Computed values

r2SCAN+rVV10 predicts that the etch step SF4(g) → F (on 1 Ni) + SF3 (on 2 Ni and 1 O), with the surface's Ni-O parted (SF4 breaking its S-F bond) on adsorbate-free NiO(100) (surface area of 1.38 nm² per cell) (remark: no Hubbard U; the saddle covers only a later part of the step) has a net Bader charge on the reacting Ni atom at the saddle point of 1.32 e, a net Bader charge on the reacting O atom at the saddle point of -1.25 e, a net Bader charge on the reacting S atom at the saddle point of 2.33 e and a net Bader charge on the reacting F atom at the saddle point of -0.72 e.